## K2NaScF6(100) (I4/m), 8.9 Å film
hybrid DFT (HSE06) results
electron affinity: 1.43 eV

## LaInOSe2 (P4/nmm), (100) surface, 8.2 Å film
HSEsol results
electron affinity: 2.94 eV

## BiSeBr, neutral antisite bismuth on the bromine sublattice (BiBr) in a sheet, 36-atom cell
DFT (r2SCAN) results
remark: doubtful
electron affinity: 5.00 eV

## H2P2ZrO6, N substituting for O in a sheet, 1 in 18
r²SCAN+rVV10 results
remark: doubtful
electron affinity: 4.79 eV

## BaSrPBr(11-20) (R3m), 6.8 Å film
PBEsol+D3(BJ) results
electron affinity: 2.43 eV

## InGaAl2P4 (I-42m), (100) surface, 8.4 Å film
HSE12 results
electron affinity: 3.99 eV

## LaLuO3 (P3m1), (11-20) surface, 5.6 Å film
DFT (r2SCAN) results
electron affinity: 1.16 eV

## KFeCl4(001) (P2_1/c), 14.6 Å film
DFT-LDA results
electron affinity: 6.09 eV

## NaLiZnO2(100) (C2/m), 15.8 Å film
DFT (r2SCAN) results
electron affinity: 1.88 eV

## InBP2 (P3m1), (11-20) surface, 3.6 Å film
hybrid DFT (HSE06) results
electron affinity: 4.03 eV

## RhSbSe4 (C2/m), ultrathin sheet, 1 layer
DFT (r2SCAN) results
electron affinity: 4.86 eV

## SnSe2 (R-3m), ultrathin sheet, 2 layers
HSE06+D3 results
electron affinity: 5.19 eV
measured: SnSe2 (P-3m1): electron affinity 5.18 eV (n-type)

## CuAlSe2 (R3m), (11-20) surface, 5.9 Å film
DFT (r2SCAN) results
electron affinity: 4.92 eV

## WO2F2, ultrathin sheet
DFT (r2SCAN) results
remark: doubtful
electron affinity: 9.36 eV

## ZnAlNO(100) (Pca2_1), 13.7 Å film
LDA+U results
electron affinity: 4.06 eV

## HgPtCl6 (C2/m), ultrathin sheet, 1 layer
DFT (r2SCAN) results
electron affinity: 5.38 eV